Within r2SCAN+rVV10, Cs3TlCl6 (space group P21/c, monoclinic) is found to have a formation energy of -1.8 eV per atom.
Hf2MnCo2 (space group Immm, orthorhombic) was studied in r2SCAN+SOC, where its magnetic anisotropy constant equals 4.13 MJ/m³ and its magnetic anisotropy energy equals 0.66 meV per magnetic atom.
Within r2SCAN, hexagonal La2O2S (space group P-3m1) is found to have a hole mass (in the ab plane) of 1.5 m_e and a hole mass (along c) of 3.1 m_e.
Within r2SCAN+rVV10, CsAm2Cl8 (space group C2/m, monoclinic) is found to have a field gradient Vzz (Cs) of 1.62 ×10²¹ V/m², a field gradient's asymmetry (Cs) of 0.65, a quadrupole coupling size (Cs) of 0.134 MHz and a highest NQR line (Cs) of 0.027 MHz.
Within r2SCAN, MnPd2Cu5 (space group Pbam) is found to have a volume of 13 Å³ per atom.
Within r2SCAN, SrNi5Ge2 (space group Immm) is found to have a width of hyperbolic range of 0.00 eV and a mean interband ε2 from 800 to 2500 nm of 44.
CaV2B6 (space group Immm, orthorhombic) was studied in r2SCAN, where its interband ε2 (3 eV) equals 12 and its interband ε2 (5 eV) equals 6.7.
Within r2SCAN, CrMnIr2 (space group P4/mmm, tetragonal) is found to have a shear modulus of 147 GPa, a Young's modulus of 363 GPa, a Poisson ratio of 0.23, a density of 15 g/cm³, a hydrostatic bulk modulus of 227 GPa and a universal anisotropy index of 0.82.
Within r2SCAN, LuAu2 (space group I4/mmm, tetragonal) is found to have a permittivity at 633 nm (ε1) of 6.5 and a permittivity at 633 nm (ε2) of 27.
Within r2SCAN, Zr3Ni8Zn (space group R3m, rhombohedral) is found to have a states at the Fermi level per eV per atom of its element (Zr 4d) of 0.51, a states at the Fermi level per eV per atom of its element (Ni 3d) of 0.58 and a states at the Fermi level per eV per atom of its element (Zn 3d) of 0.007.
Na2Sb(SO4)F3 (space group Cmce, orthorhombic) was studied in r2SCAN, where its nearest neighbours (S–O) equals 1.47 Å, its nearest neighbours (Sb–F) equals 1.98 Å, its nearest neighbours (Na–F) equals 2.36 Å and its nearest neighbours (Na–O) equals 2.37 Å.
TiTaVIr (space group F-43m, cubic) was studied in r2SCAN, where its electrons per atom (filled shells, Ti 3d) equals 2.9, its band centre from the Fermi level (filled shells, Ti 3d) equals -2.07 eV, its electrons per atom (filled shells, Ta 5d) equals 4.0, its band centre from the Fermi level (filled shells, Ta 5d) equals -2.76 eV, its electrons per atom (filled shells, V 3d) equals 4.0 and its band centre from the Fermi level (filled shells, V 3d) equals -1.39 eV.
Within r2SCAN+rVV10, ordered SnTe0.25S0.75 (space group Pmn21, orthorhombic) is found to have an electron mass (along c) of 0.32 m_e, an electron mass (along b) of 0.33 m_e and an electron mass (along a) of 0.71 m_e.
MgZn6Mn12O24 (space group P1, triclinic) was studied in r2SCAN+U, where its effective density of valence states at 300 K equals 1.6e+20 per cm³, its distance to the next valence band of its spin equals 0.24 eV and its distance to the valence top of the other spin equals 0.07 eV.
Within r2SCAN, Ta2Pt9Al (space group P4/mmm, tetragonal) is found to have a formation energy of -0.7 eV per atom.
Within r2SCAN, V4Mo3Ir (space group P4/mmm) is found to have a states at Fermi level with spin-orbit coupling of 0.56 per eV per atom.